DFT results

(101) face of alpha-cristobalite SiO2 carrying 4.9 hydroxyls per square nanometre as single silanols, O atom (in C4H10AlO3; bonded to O and Al; accepting an H bond from O) of the adsorbed product of the step O-AlEt2* + O3 → O-AlEt(OOOEt)* (earlier: AlEt3 monomer binds at O-H and loses Et as C2H6), coverage = 0.61/nm2
functional: PBEsol ΔSCF on r²SCAN+rVV10 geometries
remark: not checked against measurements; the product may have lower forms
BE(O 1s) − BE(O 1s, O bonded to O in O3 gas): -4.14 eV

Ti3AlC–monoclinic HfO2–Ti3AlC junction with all three layers (001)-oriented, O atom (bonded to 1 Al at 1.86 Å and 2 Hf at 2.03 to 2.08 Å; 3.1 Å from the defect's centre; 2.0 Å into the monoclinic HfO2(001) from the electrode's outer plane) at Si on Ti's site (in the electrode's outer plane) in a stack
functional: PBEsol ΔSCF on r²SCAN geometries
remark: atoms' shifts narrowly missed their lab check; one small model of the interface; atoms move off their sites; the stack's own moments are left out; the shift's zero is unsure by a few tenths of an eV
O 1s CLS vs. the average BE 3–5.5 Å from the metal in defect-free m-HfO2(001): -0.53 eV
initial-state contribution to the O 1s core-level shift relative to the average line 3 to 5.5 Å from the metal in defect-free monoclinic HfO2(001): -0.23 eV
total minus initial-state O 1s binding-energy shift, both referenced to the average 3–5.5 Å from the metal in monoclinic HfO2(001) without the defect: -0.30 eV

baddeleyite-type hafnium oxide, substitutional Ba on the Hf site next to substitutional S on the O site, charge 0, on the O site with 3 Hf at 2.04 to 2.14 Å, atom: O with 2 Hf at 1.99 to 2.02 Å and 1 Ba at 2.62 Å, 2.6 Å from the defect
functional: PBEsol ΔSCF on r²SCAN geometries
remark: such values missed their lab check
O 1s core-level shift relative to the same site in the perfect crystal: -0.72 eV
ΔE_B(O 1s) relative to the perfect-crystal O site average: -0.95 eV

amorphous Ga-Zn mixed oxide with a molar Ga-to-Zn ratio of 1:2, O atom (neighbours Zn at 1.85 Å (which has 3 O), Ga at 1.87 Å (4 O), Ga at 1.91 Å (4 O); 1.99 Å from the defect) at an O vacancy (charge +2; the missing O was bonded to 1 Ga and 2 Zn; nearest metals Zn at 1.8 Å, Ga at 1.9 Å, Zn at 2.2 Å, Ga at 3.1 Å and Zn at 3.4 Å)
functional: LAK ΔSCF on r²SCAN geometries
remark: not checked against measurements; a learned potential made the glass; includes a lasting rearrangement of the glass; without the cell's charged background, about 0.2 eV higher per unit of positive charge
O 1s core-level binding energy shift relative to the O average in the defect-free film: 0.63 eV

bare w-ZnO(10-10), O atom (in CH3O; bonded to C, and to 2 Zn of the surface) of the adsorbed product of the step MeOH → OMe* + H* (MeOH dissociates at a bond to H), coverage = 0.75/nm2
functional: HSE06 ΔSCF on r²SCAN+rVV10 geometries
remark: not checked against measurements; the product may have lower forms
O 1s core-electron binding energy shift (ΔCEBE) relative to O bonded to H and C in an isolated methanol molecule: -3.13 eV

amorphous InGaZnO4 quenched at 3 K/ps, O atom (neighbours Ga at 1.83 Å (which has 4 O), Zn at 1.97 Å (5 O), In at 2.15 Å (5 O)), pristine, quenched model 6
functional: HSE06 ΔSCF on r²SCAN geometries
remark: not checked against measurements; a learned potential made the glass
O 1s core-level binding energy shift relative to the O average in the defect-free film: -0.25 eV

amorphous In-Ga mixed oxide with a molar In-to-Ga ratio of 1:1, O atom (neighbours In at 2.04 Å (which has 5 O), In at 2.05 Å (5 O), In at 2.22 Å (5 O); 2.55 Å from the defect) at an O vacancy holding one H (charge -1; as H on metal; the missing O was bonded to 3 In and 1 Ga; nearest metals In at 1.6 Å, Ga at 1.7 Å, In at 2.4 Å, In at 2.4 Å and Ga at 3.6 Å)
functional: HSE06 ΔSCF on r²SCAN geometries
remark: not checked against measurements; a learned potential made the glass; metals trap two of the electrons, and in HSE06 such forms are almost never as stable as charge +1; without the cell's charged background, about 0.2 eV higher per unit of positive charge
O 1s core-level binding energy shift relative to the O average in the defect-free film: -0.67 eV

β-Si3N4(0001) with 6.0 Si-H and 6.0 NH per nm², O atom (bonded to Si of the surface; accepting an H bond from N) of reacted O3 (split into OH (with H from the slab, on Si), O (on Si) and O (on N)), coverage = 0.67/nm2
functional: PBEsol ΔSCF on r²SCAN+rVV10 geometries
remark: not checked against measurements; other products may be lower; less sure, as electrons probably drifted into a level that the hole pulls down
ΔE_B(O 1s) vs. gaseous O3 (O bonded to 2 O): -13.74 eV

SiO2 on silicon(001) strained 1.5% in biaxial tension, O atom (bonded to 2 Si at 1.60 to 1.62 Å with an angle of 149°; 4.3 Å from the defect's centre; 4.2 Å into the amorphous SiO2 from the other interface) at interstitial H (charge -1; 5.3 Å into the amorphous SiO2 from the interface) in a stack
functional: PBEsol ΔSCF on HSE06 geometries
remark: atoms' shifts narrowly missed their lab check; one small model of the interface
E_B(O 1s, with defect) − E_B(O 1s, same atom without defect): -0.49 eV
O 1s ΔBE, initial-state part (with defect minus without, same atom): -0.50 eV
final-state component of the O 1s CLS vs. the same atom in the defect-free cell: 0.01 eV

MgO (magnesium oxide), substitutional Ga on the Mg site next to a H interstitial defect, charge 0, atom: O with 1 Ga at 1.93 Å and 5 Mg at 2.14 to 2.20 Å, 1.9 Å from the defect
functional: HSE06 ΔSCF on r²SCAN geometries
remark: such values missed their lab check
O 1s XPS chemical shift relative to the defect-free host: 0.73 eV

SiO2/GaN structure with polar interfaces, O atom (bonded to 1 H at 0.97 Å, 1 Si at 1.70 Å and 1 Ga at 1.94 Å; bonded to the added H; 1.1 Å into the amorphous SiO2 from the interface at the Ga face (0001) of GaN) at an O vacancy with added H (charge +3; 1.6 Å into the amorphous SiO2 from the interface at the Ga face (0001) of GaN) in a stack
functional: r²SCAN ΔSCF on HSE06 geometries
remark: atoms' shifts narrowly missed their lab check; one small model of the interface; atoms move off their sites; the passivant doesn't stay bonded at the defect
core-level shift (CLS) of O 1s from its mean binding energy inside the pristine (defect-free) amorphous SiO2: 3.06 eV

amorphous Al2O3 capacitor with W(110) electrodes and 6.2 excess O atoms per nm², O atom (bonded to 3 Al at 1.70 to 1.86 Å; 2.7 Å from the defect's centre; 3.3 Å into the amorphous Al2O3 from the electrode's outer plane) at interstitial O (1.4 Å outside the electrode's outer plane) in a stack
functional: r²SCAN ΔSCF
remark: atoms' shifts narrowly missed their lab check; one small model of the interface; the stack has a lower, rebuilt form
E_B(O 1s, with defect) − E_B(O 1s, same atom without defect): -0.33 eV

amorphous In-Ga-Zn oxide (In:Ga:Zn = 4:1:1), O atom (of a hydroxyl; neighbours Ga at 2.21 Å (which has 5 O), In at 2.22 Å (5 O), In at 2.32 Å (5 O); H at 0.979 Å; 0.98 Å from the defect) at an O vacancy holding two H (charge +2; as one H on metal and a hydroxyl; the missing O was bonded to 3 In; nearest metals In at 2.1 Å, In at 2.1 Å, In at 2.2 Å, In at 3.0 Å and In at 3.5 Å)
functional: r²SCAN ΔSCF
remark: a learned potential made the glass; the structure isn't a minimum in HSE06; without the cell's charged background, about 0.2 eV higher per unit of positive charge
O 1s core-level binding energy shift relative to the O average in the defect-free film: 2.02 eV

pristine Cu(100), O atom (in CO; bonded to C) of reacted Mo(CO)6 (split into C5MoO5 (on Cu) and CO (on Cu)), coverage = 0.99/nm2
functional: RPBE ΔSCF on r²SCAN+rVV10 geometries
remark: not checked against measurements; other products may be lower
core-level shift (CLS) of O 1s, after addition of the surface's pre-adsorption work function, with respect to O bound to C in the free hexacarbonylmolybdenum(0) molecule: -4.42 eV

a-Ga2O3, O atom (of a hydroxyl; neighbours Ga at 1.96 Å (which has 5 O), Ga at 1.99 Å (5 O); H at 0.988 Å; 0.99 Å from the defect) at interstitial H (charge -1; as a hydroxyl; nearest metals Ga at 2.4 Å, Ga at 2.6 Å, Ga at 2.6 Å, Ga at 2.7 Å and Ga at 2.8 Å)
functional: LAK ΔSCF on r²SCAN geometries
remark: a learned potential made the glass; metals trap two of the electrons; includes a lasting rearrangement of the glass; without the cell's charged background, about 0.2 eV higher per unit of positive charge
O 1s core-level binding energy shift relative to the O average in the defect-free film: 0.23 eV

Mo(110) surface with a 1/2 ML (2×1) oxygen overlayer in threefold sites, O atom (in C12H10Co2O6; bonded to C, and to 2 Mo of the surface) of reacted dicobalt hexacarbonyl tert-butylacetylene (rearranged), coverage = 0.55/nm2
functional: r²SCAN ΔSCF on r²SCAN+rVV10 geometries
remark: not checked against measurements; other products may be lower
ΔE_B(O 1s) + Φ(adsorbate-free surface), relative to gaseous Co2(CO)6(HC≡CtBu), O bonded to C: -2.91 eV
initial-state part of the O 1s shift (relative to O bonded to C in gaseous CCTBA, after adding the adsorbate-free surface's work function): -0.23 eV
final-state (screening) part of the O 1s shift (relative to O bonded to C in gaseous CCTBA, after adding the adsorbate-free surface's work function): -2.68 eV

a-In–Ga–Zn–O with cation ratio In:Ga:Zn = 3:2:1, O atom (of a hydroxyl; neighbours Ga at 1.87 Å (which has 4 O), In at 2.18 Å (6 O); H at 1.028 Å; 1.03 Å from the defect) at interstitial H (charge +1; as a hydroxyl; nearest metals Ga at 2.3 Å, Zn at 2.5 Å, Ga at 2.7 Å, In at 2.7 Å and Ga at 3.0 Å)
functional: LAK ΔSCF on r²SCAN geometries
remark: a learned potential made the glass; without the cell's charged background, about 0.2 eV higher per unit of positive charge
O 1s core-level binding energy shift relative to the O average in the defect-free film: 1.26 eV

HfO2 (monoclinic, (001) orientation) on SiO2 (amorphous), O atom (bonded to 4 Hf at 2.13 to 2.25 Å; 3.0 Å from the defect's centre; 2.7 Å into the monoclinic HfO2 from the interface) at an O vacancy (charge 0; 3.5 Å into the monoclinic HfO2 from the interface) in a stack
functional: PBEsol ΔSCF on HSE06 geometries
remark: atoms' shifts narrowly missed their lab check; one small model of the interface
O 1s XPS peak shift on the binding-energy scale, measured from the mean position inside the defect-free monoclinic-phase HfO2: 0.46 eV
initial-state binding-energy shift ΔE_init of O 1s w.r.t. the interior average of pristine monoclinic-phase HfO2: 0.41 eV
final-state contribution to the O 1s core-level shift relative to the average line inside defect-free monoclinic HfO2: 0.05 eV

hydroxylated α-Al2O3(0001) surface with 15.3 bridging OH groups per nm², O atom (in C4H10AlO4; bonded to 2 O) of the adsorbed product of the step O-AlMe(OiPr)* + O3 → O-AlMe(OCMe2-OOOH)* (earlier: AlMe2(OiPr) monomer binds at O-H and loses Me as CH4), coverage = 0.73/nm2
functional: PBEsol ΔSCF on r²SCAN+rVV10 geometries
remark: not checked against measurements; the product may have lower forms; less sure, as electrons probably drifted into a level that the hole pulls down
ΔE_B(O 1s) vs. gaseous O3 (O bonded to 2 O): -8.33 eV

a-In–Ga–Zn–O with cation ratio In:Ga:Zn = 3:1:1, O atom (neighbours Ga at 1.90 Å (which has 5 O), In at 2.01 Å (4 O), In at 2.03 Å (5 O); 2.67 Å from the defect) at an O vacancy (charge 0; the missing O was bonded to 4 In; nearest metals In at 1.9 Å, In at 2.3 Å, In at 2.6 Å, In at 2.6 Å and In at 2.8 Å)
functional: HSE06 ΔSCF on r²SCAN geometries
remark: not checked against measurements; a learned potential made the glass; it may ionize in a larger cell
O 1s core-level binding energy shift relative to the O average in the defect-free film: -0.13 eV

amorphous In-Ga oxide (In:Ga = 3:1), O atom (neighbours Ga at 1.89 Å (which has 4 O), Ga at 1.99 Å (5 O), In at 2.20 Å (6 O), In at 2.31 Å (7 O); 2.47 Å from the defect) at interstitial H (charge -1; as H on metal; nearest metals Ga at 1.7 Å, In at 2.0 Å, Ga at 2.6 Å, In at 3.6 Å and Ga at 3.7 Å)
functional: r²SCAN ΔSCF
remark: not checked against measurements; a learned potential made the glass; usually not the lowest form at this charge; without the cell's charged background, about 0.2 eV higher per unit of positive charge
O 1s core-level binding energy shift relative to the O average in the defect-free film: -0.08 eV

a-In–Ga–Zn–O with cation ratio In:Ga:Zn = 2:1:3, O atom (neighbours Ga at 1.92 Å (which has 4 O), In at 2.19 Å (6 O), In at 2.21 Å (5 O), In at 2.43 Å (6 O); 2.69 Å from the defect) at an O vacancy (charge +2; the missing O was bonded to 3 In and 1 Zn; nearest metals In at 2.2 Å, Zn at 2.4 Å, In at 2.4 Å, In at 2.5 Å and Zn at 2.8 Å)
functional: LAK ΔSCF on r²SCAN geometries
remark: not checked against measurements; a learned potential made the glass; without the cell's charged background, about 0.2 eV higher per unit of positive charge
O 1s core-level binding energy shift relative to the O average in the defect-free film: 0.74 eV

1L WS2 covered by amorphous HfO2, O atom (bonded to 2 Hf at 1.93 to 1.96 Å with an angle of 139°; 3.7 Å from the defect's centre; 6.6 Å into the amorphous HfO2 from the other interface) at an O vacancy (charge 0; 6.2 Å into the amorphous HfO2 from the interface) in a stack
functional: PBEsol ΔSCF on HSE06+D3(BJ) geometries
remark: atoms' shifts narrowly missed their lab check; one small model of the interface
E_B(O 1s, with defect) − E_B(O 1s, same atom without defect): -0.08 eV
O 1s ΔBE, initial-state part (with defect minus without, same atom): -0.07 eV
final-state component of the O 1s CLS vs. the same atom in the defect-free cell: -0.01 eV

α-SnO in P4/nmm, K on Sn's site, charge -1, atom: O with 3 Sn at 2.13 to 2.15 Å and 1 K at 2.61 Å, 2.6 Å from the defect
functional: PBEsol ΔSCF on r²SCAN geometries
remark: such values missed their lab check
O 1s XPS chemical shift relative to the defect-free host: -0.52 eV

amorphous In-Ga-Zn oxide (In:Ga:Zn = 10:1:1), O atom (neighbours Ga at 1.85 Å (which has 4 O), Zn at 2.09 Å (5 O), In at 2.10 Å (4 O); 3.0 Å from the defect) at an O vacancy holding one H (charge +1; as H on metal; the missing O was bonded to 3 In and 1 Ga; nearest metals Ga at 1.9 Å, In at 2.3 Å, In at 2.5 Å, In at 2.8 Å and In at 3.5 Å)
functional: r²SCAN ΔSCF
remark: not checked against measurements; a learned potential made the glass; without the cell's charged background, about 0.2 eV higher per unit of positive charge
O 1s core-level binding energy shift relative to the O average in the defect-free film: 0.61 eV

chlorine-passivated Si(111) surface with one Cl per outermost Si atom, O atom (in H2O, which has no bond to the surface; bonded to 2 H) of reacted H2O2 (split into H2O (with no bond to the surface) and O (on Si)), coverage = 0.87/nm2
functional: r²SCAN ΔSCF on r²SCAN+rVV10 geometries
remark: not checked against measurements; other products may be lower
O 1s XPS chemical shift vs. O bonded to both H and O in the free H2O2 molecule: -2.91 eV
initial-state effect on the oxygen 1s binding-energy shift with respect to O bound to H and O in gas-phase H2O2: -1.86 eV
O 1s CLS final-state component relative to gas-phase H2O2 O bound to H and O: -1.05 eV

baddeleyite (zirconia), substitutional Ca on the Zr site next to substitutional Ta on the Zr site, charge -1, atom: O with 1 Ta at 1.86 Å, 1 Zr at 2.16 Å and 1 Ca at 2.26 Å, 1.9 Å from the defect
functional: HSE06 ΔSCF on r²SCAN geometries
remark: such values missed their lab check
O 1s core-level shift relative to the same site in the perfect crystal: 0.08 eV
ΔE_B(O 1s) relative to the perfect-crystal O site average: -0.17 eV

Al2O3/Si(001) interface, O atom (bonded to 3 Al at 1.72 to 2.02 Å; 2.4 Å from the defect's centre; 2.3 Å into the amorphous Al2O3 from the interface) at an O vacancy (charge 0; 3.8 Å into the amorphous Al2O3 from the interface) in a stack
functional: r²SCAN ΔSCF on HSE06 geometries
remark: atoms' shifts narrowly missed their lab check; one small model of the interface; includes a wider rearrangement of the stack
core-level shift (CLS) of O 1s from its mean binding energy inside the pristine (defect-free) amorphous Al2O3: -0.98 eV

pristine Co(0001), O atom (bonded to 2 H, and to Co of the surface) of intact adsorbed H2O, coverage = 1.19/nm2
functional: RPBE ΔSCF on r²SCAN+rVV10 geometries
remark: not checked against measurements
work-function-corrected O 1s binding energy shift vs. O with 2 bonded H neighbours in H2O vapour (Φ of the adsorbate-free surface added): -1.90 eV

amorphous Al2O3 capacitor with Mo(110) electrodes and 6.2 excess O atoms per nm², O atom (bonded to 4 Al at 1.79 to 2.27 Å; 3.5 Å from the defect's centre; 3.5 Å into the amorphous Al2O3 from the electrode's outer plane) at N on O's site (1.0 Å outside the electrode's outer plane) in a stack
functional: LAK ΔSCF on r²SCAN geometries
remark: atoms' shifts narrowly missed their lab check; one small model of the interface; the stack has a lower, rebuilt form; includes a wider rearrangement of the stack; atoms move off their sites; the shift's zero is unsure by a few tenths of an eV
ΔE_B(O 1s) relative to the mean E_B 3 to 5.5 Å from the metal in amorphous Al2O3 without the defect: 0.06 eV

Hf0.5Zr0.5O2/SiO2 on Si(001), O atom (bonded to 1 Si at 1.65 Å, 1 Hf at 2.14 Å and 1 Zr at 2.25 Å; 2.8 Å from the defect's centre; 0.8 Å into the amorphous SiO2 from the SiO2/Hf0.5Zr0.5O2 interface nearest the channel's lower face) at an O vacancy (charge 0; 0.1 Å into the amorphous SiO2 from the SiO2/Hf0.5Zr0.5O2 interface nearest the channel's lower face) in a stack
functional: HSE06 ΔSCF
remark: atoms' shifts narrowly missed their lab check; one small model of the interface
E_B(O 1s, with defect) − E_B(O 1s, same atom without defect): 0.01 eV

a-In–Ga–Zn–O with cation ratio In:Ga:Zn = 1:4:1, O atom (of a hydroxyl; neighbours Ga at 1.93 Å (which has 4 O), Zn at 1.95 Å (4 O); H at 0.981 Å; 0.98 Å from the defect) at an O vacancy holding two H (charge +2; as one H on metal and a hydroxyl; the missing O was bonded to 2 Ga and 1 Zn; nearest metals Ga at 1.9 Å, Ga at 2.2 Å, Zn at 2.6 Å, Ga at 3.0 Å and Ga at 3.6 Å)
functional: LAK ΔSCF on r²SCAN geometries
remark: a learned potential made the glass; without the cell's charged background, about 0.2 eV higher per unit of positive charge
O 1s core-level binding energy shift relative to the O average in the defect-free film: 1.97 eV